At the HSE06 level, the C interstitial near the SiO<sub>2</sub>/4H-SiC(1-100) interface (1.0 Å into the amorphous SiO2 from interface 2, bonded to 1 C + 3 Si at charge +2, bonded to 1 C + 2 Si at charge -2) (remark: one site in one model; one charge is only metastable; includes a wider rearrangement of the stack; the defect moves or rebonds away from this site; not converged with the cell's size; this method missed its lab check; includes rebonding) shows a vertical transition level for charge -1 to 0 above the VBM of 4H-SiC of 1.93 eV, a Franck-Condon relaxation energy in charge state 0 after the vertical transition from -1 of 2.04 eV and a 1D configuration coordinate offset ΔQ, charge states 0/-1 of 12.4 amu^½ Å.